r2SCAN meta-GGA run on amorphous InGaZnO4 of low density (5.53 g/cm³), O atom (bonded to 1 In, 1 Ga and 2 Zn; 3.28 Å from the defect) at interstitial H (charge -1; as a hydroxyl; nearest metals Zn at 2.5 Å, Zn at 2.5 Å, In at 2.6 Å, Ga at 2.7 Å and Ga at 2.9 Å) (remark: not checked against measurements; a learned potential made the glass; metals trap two of the electrons, and in HSE06 such forms are almost never as stable as charge +1; without the cell's charged background, about 0.2 eV higher per unit of positive charge; with the core hole its sign may differ) finished: initial-state O 1s binding-energy shift (relative to its element's mean in the defect-free film) = 0.10 eV, initial-state O 1s binding-energy shift (relative to the same atom without the defect) = 0.05 eV